Calculated properties

DFT (PBEsol) gives NbZrLaN3 (P21/m) a calculated electronic band gap of 0.00 eV.
hybrid DFT (HSE06) gives Pt2Te3 (C2/m) a density of electronic states g(E) within roughly 0.4 eV on either side of the Fermi level of 0.245 states/eV per atom.
SCAN gives a neutral missing molybdenum atom (VMo) in Mo2ZnMgN4 (P-3m1) (32-atom supercell, referenced to the pure elements) (remark: doubtful: it includes the strain energy of another functional's geometry) a formation energy E_f of 6.73 eV.
DFT (r2SCAN) predicts that Ir substituting for Co (4-fold site) in MgCo6AsP3 (P-6m2) (1 in 18) has an a-axis lattice constant of 6.643 angstrom, a c-axis lattice parameter of 3.376 angstrom, a mean dopant-site bond length (CN = 4) of 2.353 angstrom and a change in average atomic volume of 1.641 %.
PBE0 predicts that Al2Se2S3 (C2/m) has a calculated electronic band gap of 2.58 eV.
DFT (r2SCAN) gives a vanadium-on-niobium substitution in Mo5Nb4 (I4/mmm) (1 of 12 replaced) a substitution energy of 0.13 eV.
hybrid DFT (HSE06) predicts that a magnesium-on-aluminum substitution (MgAl) in Cr3Si-type triniobium aluminide (1 of 16 replaced) has a substitution energy of 1.63 eV.
DFT (LDA) predicts that Al3GaAs2Sb2 (11-20) (P3m1) (6.3 Å thick layer) has an E_vac − E_VBM of 5.18 eV.